MoSi2 (I4/mmm), Co migration by the vacancy mechanism, on Mo's site, paired with a vacancy of Mo; DFT-r2SCAN (remark: not checked against measurements; an upper bound; a lower path may be missing; activation energies built on it missed their lab check); migration barrier within the (001) plane: 6.38 eV; E_m (3D), upper bound: 6.75 eV; E_saddle,max (solute hops) − E_min (solute–vacancy pair): 3.60 eV
hexagonal niobium nitride (No. 187), vacancy-mediated Sn diffusion, substituting for Nb, as a complex with a vacant Nb site; PBEsol on r²SCAN geometries (remark: not checked against measurements; activation energies built on it missed their lab check); migration barrier within the (001) plane: 3.24 eV; E_m (3D), upper bound: 3.42 eV; E_saddle,max (solute hops) − E_min (solute–vacancy pair): 1.31 eV
tetragonal hafnium silicate (No. 141), Sb_i migration, path: the lowest for long-range travel along one line, charge -1; DFT-PBEsol (remark: not checked against measurements); activation energy for migration: 0.49 eV
trigonal diniobium nitride (No. 162), Au_i migration; DFT-r2SCAN (remark: not checked against measurements; a lower, disordered structure isn't counted); migration barrier within the (001) plane: 1.19 eV; E_m (3D), upper bound: 2.35 eV; dissolution energy of Au at the rate-limiting saddle point (reference: bulk gold): 7.69 eV
cubic tungsten mononitride (No. 221), Ge_i migration; RPBE on r²SCAN geometries (remark: not checked against measurements); migration energy for three-dimensional diffusion: 4.61 eV; dissolution energy of Ge at the rate-limiting saddle point (reference: bulk germanium): 7.46 eV
hexagonal tantalum nitride (No. 189), vacancy-mediated Ca diffusion, substituting for Ta, as a complex with a vacant Ta site; optB86b-vdW on r²SCAN geometries (remark: not checked against measurements; activation energies built on it missed their lab check); migration barrier within the (001) plane: 3.73 eV; E_m (3D), upper bound: 4.08 eV; E_saddle,max (solute hops) − E_min (solute–vacancy pair): 1.57 eV
diffusion of the interstitial H along the Σ5 (001) twist grain boundary in diamond-cubic Si, net charge -1 e; DD-PBE0 (remark: not checked against measurements; no finite-size charge correction; a filled level lies in the conduction band, so the defect's own charge may not be the cell's); activation energy for migration along [-130]: 1.20 eV; lowest activation energy for migration along the boundary minus that in the bulk: 0.33 eV
cubic niobium (No. 229), vacancy-mediated vanadium diffusion on the Nb sublattice, path: the lowest for long-range travel; DFT-PBEsol (remark: an unconfirmed saddle); activation energy for migration: 0.88 eV
alpha-titanium (No. 194), diffusion of the Cr_Ti-Va_Ti complex, path: the lowest for long-range travel within one plane; DFT-PBEsol; activation energy for migration: 0.51 eV
cubic niobium carbide (No. 225), vacancy-mediated Si diffusion, substituting for C, as a complex with a vacant C site; RPBE on r²SCAN geometries (remark: not checked against measurements; the ideal crystal is unstable in this method; activation energies built on it missed their lab check); migration energy for three-dimensional diffusion: 2.26 eV; E_saddle,max (solute hops) − E_min (solute–vacancy pair): 2.26 eV
BN (F-43m, #216), boron-vacancy-assisted migration of boron-site zinc, path: the lowest for long-range travel, charge -4; DFT-HSE06 (remark: the pair may not be bound; not checked against measurements); activation energy for migration: 3.28 eV; activation volume for migration (positive when the barrier increases with pressure): 0.5 Å^3; biaxial strain sensitivity of the activation energy for migration, (001) plane, tension positive, signed minimum over orientations: -143 meV/%; strain derivative of the migration barrier for biaxial strain in the (001) plane (tensile positive), maximum over orientations: 160 meV/%; smallest signed change in migration barrier per unit tensile strain over all orientations, uniaxial stress along [110]: -99 meV/%; largest (most positive) strain coefficient of the migration energy among orientations, under uniaxial tension along [110]: 86 meV/%
cubic zirconium carbide (No. 225), vacancy-mediated Pd diffusion, substituting for Zr, as a complex with a vacant Zr site; RPBE on r²SCAN geometries (remark: not checked against measurements; a lower path may be missing; activation energies built on it missed their lab check); migration energy for three-dimensional diffusion: 4.47 eV; E_saddle,max (solute hops) − E_min (solute–vacancy pair): 4.32 eV